MgO [Fm-3m], Ga on Mg's site next to a vacancy of Mg, in its lowest form at each charge; HSEsol (remark: the supercell may bias an open shell's anisotropy; not checked against measurements); minimum dE_f/dε over defect orientations for biaxial tensile strain in the (001) plane, charge state 0: -17 meV/%; biaxial strain coefficient of the defect formation energy ((001) plane, tensile positive), highest value over all orientations, charge state 0: 25 meV/%; lowest slope of formation energy vs. tensile strain among defect orientations, uniaxial stress along [110], charge 0: -8 meV/%; rate of change of the formation energy with uniaxial-stress tensile strain along [110], q = 0, highest value over orientations: 26 meV/%
the aqueous cleavage of the Ge-Ge bond of Ge(GeH3)(OH)2-GeH3 (a cluster model of germanium) by F⁻, 6 further explicit waters, etchant at 1 mol/L, associative path; ωB97M-V/SMD//B3LYP-D4 (remark: this method missed its lab check); Gibbs free energy of the reactant complex relative to the separated reactants at 25 °C: 8.0 kJ mol⁻¹; Gibbs free energy of the first transition state (Ge-F bond formation) relative to the separated reactants at 25 °C: 36.8 kJ mol⁻¹; ΔG(INT1, adduct) at 25 °C relative to separated reactants: 31.9 kJ mol⁻¹; ΔG_TS2 (Ge-Ge breaking, T = 25 °C, relative to the free reactants): 100.2 kJ mol⁻¹; ΔG(separated reactants → Int2) at 25 °C, with the bond cleaved and a new substituent on the central atom: 85.8 kJ mol⁻¹; TS3 free energy referenced to the free reactants (H transfer, 25 °C): 105.7 kJ mol⁻¹
gas-phase reaction HfCl₃F + HCl → HfCl₄ + HF; ωB97X-D3(BJ); entropy of reaction at 298 K and 1 bar: -15.2 J/(mol K); zero-point energy correction to the reaction enthalpy: 4.5 kJ mol⁻¹
ordered Mg₀.₇₅Cd₀.₂₅Te [P4̄3m], nitrogen-on-tellurium substitution, ordered alloy, under the most favorable growth conditions for the defect, Δμ_N = -1.03 eV and Δμ_Te = -1.03 eV relative to the elemental phases; r2SCAN+rVV10 with HSE06 band edges (remark: not checked against measurements); defect formation energy of the +1 charge state for E_F at the valence band edge: 2.98 eV; defect formation energy of the -1 charge state for E_F at the valence band edge: 3.34 eV; formation energy with the Fermi level at midgap: 1.96 eV
alpha-Al2O3 [R-3c], C on O's site next to interstitial Cu, charge 0, spin 1/2, about C1 symmetry, nucleus: O with 4 Al at 1.85 to 2.10 Å and 1 Cu at 2.10 Å, 2.1 Å from the atom with the most spin; PBEsol on HSE06 geometries; ¹⁷O A_iso: -19.6 MHz; uniaxial hyperfine constant b of the oxygen-17 nucleus (A∥ = a + 2b): -5.92 MHz; ¹⁷O C_Q: 1.53 MHz; net unpaired spin inside the atomic Voronoi polyhedron: 0.033 electrons
beta-SiC, ruthenium-on-silicon substitution, N↑ − N↓ equivalent to 1 μB at q = +1 and 0 μB at q = 0; HSE06 + one-dimensional multiphonon theory (remark: other routes probably dominate; such values missed their lab check badly, and real capture can be far faster); hole-capture cross section of the 0 charge state at 300 K, direct multiphonon process: 3.1e-23 cm²; hole-capture cross section of the 0 charge state at 150 K, direct multiphonon process: 3.8e-23 cm²; hole-capture cross section of the 0 charge state at 450 K, direct multiphonon process: 3.4e-23 cm²; hole capture coefficient C_p at 300 K by direct multiphonon capture, initial charge state 0: 2.7e-16 cm³/s; E_a of the hole-capture cross-section σ_p(T) around 300 K (initial charge state q = 0): 0.00 eV
HfC [Fm-3m], Al migration by the vacancy mechanism, on Hf's site, paired with a vacancy of Hf; RPBE on r2SCAN geometries (remark: not checked against measurements; a lower path may be missing; activation energies built on it missed their lab check); barrier to long-range 3D migration: 4.76 eV; maximum saddle-point energy of the dopant-moving jumps, with the lowest dopant–vacancy pair as zero: 3.29 eV
amorphous GaZnO_x (Ga/Zn = 1/1), Ga atom (bonded to 4 O; to 5 O without the defect; 2.91 Å from the defect) at interstitial H (charge -1; as a hydroxyl; nearest metals Zn at 2.4 Å, Zn at 2.5 Å, Ga at 2.6 Å, Zn at 2.7 Å and Ga at 2.9 Å); LAK on r2SCAN geometries (remark: such values missed their lab check; a learned potential made the glass; metals trap two of the electrons; the sign means little, as η is near 1); ⁷¹Ga C_Q: 14.3 MHz
SiH₂I₂* → SiHI₂* + H* step on a CoSi(100) slab with Co/Si termination and 1.3 iPr-amd per nm² already adsorbed, 1.56 nm² cell, iPr-amd: N,N'-diisopropylacetamidinate; harmonic transition-state theory on r2SCAN+rVV10//rev-vdW-DF2 (remark: the same calculation in rev-vdW-DF2 missed its lab check on clean surfaces' barriers; the slab's lower magnetic state isn't used); log10 k_fwd (s⁻¹) at 200 °C: 11.2; log10 k_fwd (s⁻¹) at 300 °C: 11.6; log10 k_fwd (s⁻¹) at 400 °C: 11.9; log10 of the unblocked reaction probability per gas-surface encounter at 300 °C (no blocking by the layer): 0.0
loss of one F atom from adsorbed IrF₆ to the Ir(111) surface, leaving IrF₅* and F*, at a CO precoverage of 5.8 per nm², supercell area of 1.03 nm²; RPBE//rev-vdW-DF2; activation energy from the adsorbed reactant: 0.13 eV; E_a,app (from the gas-phase reactant): -0.11 eV
the transition state of the gas-phase ligand exchange Rh(C2H4)2(acac) + AlCl3 → Rh(C2H4)2Cl + Al(acac)Cl2, singlet path, step 2 of 2; acac: acetylacetonate; ωB97X-D3(BJ); rhodium–oxygen distance for the bond that the reaction cleaves: 2.26 Å; Mayer bond order for the rhodium–oxygen bond that undergoes cleavage in the reaction: 0.12; aluminum–chlorine distance for the bond that the reaction cleaves: 3.98 Å; Mayer bond order for the aluminum–chlorine bond that undergoes cleavage in the reaction: 0.00; Rh–Cl separation for the bond created by the reaction: 2.32 Å; Rh-Cl Mayer bond order (bond formed by the reaction): 0.79
β-Si₃N₄(0001) with surface densities of 6.0 nm⁻² for NH₂ and 6.0 nm⁻² for NH, band of the less bonded N-H stretch of hydrogen-bonded NH2 bonded to Hf and Si (one mode per cell) at the reacting site before the step N-H* + N-HfCl3* → (N)2HfCl2* + HCl (earlier: HfCl4 binds at N-H and loses Cl as HCl), 1.5 nm² surface cell; DFT-PBEsol (remark: not checked against measurements); out-of-plane IR intensity per cell: 0.0 km/mol
Cl loss from adsorbed NiCl₂ to give NiCl* and Cl* on the Ni/Si termination of NiSi(111) after preadsorption of 5.2 I atoms nm⁻², supercell area of 1.16 nm²; rev-vdW-DF2 (remark: this method puts whole depositions too far uphill; the layer rearranges into a higher form than its reference, and a lower one may exist; it may split as it lands); surface reaction energy ΔE, each adsorbate in its own cell: -0.61 eV
the second transition state in the aqueous cleavage of the Al-As bond of Al(OH)2(H2O)-AsH2 (a cluster model of AlAs) by HBr, 3 further explicit waters, etchant at 1 mol/L, its parts already together, direct path with no adduct; at this point: Al-Br forms and Al-As breaks; ωB97M-V/SMD//B3LYP-D4; Wiberg bond order between the central Al and the leaving As: 0.57; IAO atomic charge at the Al centre: 1.32 e; intrinsic atomic orbital (IAO) charge of the departing arsenic: 0.33 e; WBI(Al–Br, forming): 0.26
alpha-GaN, defect pair of a manganese-on-gallium substitution and a boron-on-gallium substitution, charge +1, spin 3/2, about C1 symmetry, nucleus: Mn with 4 N at 1.87 to 1.94 Å, part of the defect and with the most spin; DD-PBE0 on HSE06 geometries; net unpaired spin inside the atomic Voronoi polyhedron: 3.042 electrons
α-cristobalite SiO₂(101) with a single-silanol density of 4.9 nm⁻², band of the antisymmetric Si-O stretch of O bonded to two Si (one mode per cell) at the reacting site before the step O-SiMe3* + SiCl4 → O-SiCl3* + SiMe3Cl (earlier: SiMe3(NMe2) binds at O-H and loses NMe2 as HNMe2), 1.6 nm² surface cell; DFT-PBEsol (remark: not checked against measurements); out-of-plane IR intensity per cell: 350 km/mol